Simulation summary

cubic Hg4Pt (Im-3m), Mg substituting for Hg (Mg_Hg), 25% Mg / DFT-r2SCAN / mean density of states in a window of roughly ±0.4 eV centred on EF: 0.186 states/eV per atom
tetragonal Si2GeC (P-4m2) / GFN1-xTB (tight binding) / mean density of states in a window of roughly ±0.4 eV centred on EF: 0.112 states/eV per atom / max. Γ phonon freq. (computed cell): 491.5 cm-1
hexagonal NbZrN2 (P-6m2) / DFT-PBEsol / mean density of states in a window of roughly ±0.4 eV centred on EF: 0.376 states/eV per atom
monoclinic NbTiSiGe (Cm), neutral Ti vacancy (V_Ti), 32-atom cell / DFT-PBE / mean density of states in a window of roughly ±0.4 eV centred on EF: 0.521 states/eV per atom
trigonal Al10MoW (P312) / DFT-PBEsol / mean density of states in a window of roughly ±0.4 eV centred on EF: 0.193 states/eV per atom
tetragonal NiZr2 (I4/mcm), under +1.2% of biaxial strain in the (001) plane / PBE+SOC / mean density of states in a window of roughly ±0.4 eV centred on EF: 1.073 states/eV per atom
BaCuZnAs2 (I-4m2), Ni substituting for Zn, 11.1% Ni / DFT-r2SCAN / mean density of states in a window of roughly ±0.4 eV centred on EF: 0.400 states/eV per atom
trigonal GaInPSb (P3m1) / r2SCAN+D3(BJ) / mean density of states in a window of roughly ±0.4 eV centred on EF: 0.141 states/eV per atom
C15 TaV2 (Fd-3m), neutral H interstitial, 24-atom cell / WC / mean density of states in a window of roughly ±0.4 eV centred on EF: 1.240 states/eV per atom
orthorhombic Ni3W4 (Fmm2), Mn substituting for W (Mn_W) (site 4 of 4), 25% Mn / vdW-DF-cx / mean density of states in a window of roughly ±0.4 eV centred on EF: 0.933 states/eV per atom / spin polarisation near the Fermi level: -5.16 % / net magnetic moment of the simulation cell (spin only): 2.534 Bohr magnetons / largest on-site spin moment: 2.364 Bohr magnetons
Pt2SSe3 (P3m1) / optB88-vdW / mean density of states in a window of roughly ±0.4 eV centred on EF: 0.229 states/eV per atom
cubic CoMnBe2 (Fm-3m), Ru substituting for Co (Ru_Co), 1 in 8 / DFT-PBEsol / mean density of states in a window of roughly ±0.4 eV centred on EF: 0.468 states/eV per atom / spin polarisation near the Fermi level: -30.47 % / net magnetic moment of the simulation cell (spin only): 25 Bohr magnetons / largest on-site spin moment: 2.536 Bohr magnetons
cubic MoTi (Pm-3m), Zr substituting for Ti (Zr_Ti), 1 in 16 / optB88-vdW / mean density of states in a window of roughly ±0.4 eV centred on EF: 1.477 states/eV per atom
TiSi (Cmmm), neutral Ti vacancy, 32-atom cell / DFT (LDA) / mean density of states in a window of roughly ±0.4 eV centred on EF: 0.671 states/eV per atom
rhombohedral MoWTaN3 (R3), neutral Ta antisite on the Mo site (Ta_Mo), 24-atom cell / DFT-PBE / mean density of states in a window of roughly ±0.4 eV centred on EF: 0.448 states/eV per atom
PtPdTe2S2 (Pm), Br substituting for Te (3-fold site), 1 in 8 / vdW-DF-cx / mean density of states in a window of roughly ±0.4 eV centred on EF: 0.340 states/eV per atom
nickeline (nickel arsenide) (P6_3/mmc) / DFT-PBEsol / mean density of states in a window of roughly ±0.4 eV centred on EF: 0.575 states/eV per atom
rhombohedral V3Sb2 (R-3m) / MS2 / mean density of states in a window of roughly ±0.4 eV centred on EF: 0.710 states/eV per atom
trigonal AlGa2PSb2 (P3m1), neutral Al vacancy (V_Al), 24-atom cell / DFT-PBE / mean density of states in a window of roughly ±0.4 eV centred on EF: 0.286 states/eV per atom
orthorhombic Ti3Hf2N5 (Immm), Se substituting for N (Se_N) (next to 6 Ti), 10% Se / DFT-PBEsol / mean density of states in a window of roughly ±0.4 eV centred on EF: 0.390 states/eV per atom
rhombohedral Ru2BiTiO6 (R3) / DFT-PBEsol (remark: doubtful) / mean density of states in a window of roughly ±0.4 eV centred on EF: 0.415 states/eV per atom / spin polarisation near the Fermi level: -38.94 %
monoclinic Pt2TiZrTe8 (P2/m), Bi substituting for Te (Bi_Te) (site 2 of 4), 6.25% Bi / r2SCAN+D3(BJ) / mean density of states in a window of roughly ±0.4 eV centred on EF: 0.414 states/eV per atom
Sn2Si3C4Ge (Cm), neutral Sn-on-Si antisite (next to 3 C), 30-atom cell / AM05 / mean density of states in a window of roughly ±0.4 eV centred on EF: 0.114 states/eV per atom
trigonal Ge5C (P3m1), neutral C vacancy (V_C), 24-atom cell / SCAN / mean density of states in a window of roughly ±0.4 eV centred on EF: 0.170 states/eV per atom